HSE run on rhombohedral Sc3InO6 (R-3), yttrium-on-scandium substitution (YSc) (site 1 of 2), 1 of 12 replaced finished: computed largest spacing between adjacent energy levels near the Fermi level = 5.973 eV, computed energy gap between occupied and unoccupied states = 5.973 eV
PET-OMat-S (machine-learned potential) run on cubic UGa3 (Pm-3m), cadmium-on-gallium substitution (CdGa), 1 of 24 replaced finished: substitution energy = 0.95 eV